Compound & System & Method & Remark & Core-level O 1s binding-energy shift (relative to its element's mean in the defect-free film) [eV] \\
\hline
amorphous In-Ga-Zn-O (In:Ga:Zn = 4:2:3) & O atom (neighbours Ga at 1.81 Å (which has 3 O), Ga at 1.84 Å (4 O), Zn at 1.98 Å (4 O); 2.88 Å from the defect) at an O vacancy holding one H (charge -1; as H on metal; the missing O was bonded to 2 In and 1 Ga; nearest metals In at 1.8 Å, In at 1.8 Å, Ga at 2.1 Å, In at 3.1 Å and Ga at 3.2 Å) & HSE06 ΔSCF on r²SCAN geometries & not checked against measurements; a learned potential made the glass; it may ionize in a larger cell; metals trap two of the electrons, and in HSE06 such forms are almost never as stable as charge +1; without the cell's charged background, about 0.2 eV higher per unit of positive charge & 0.38 \\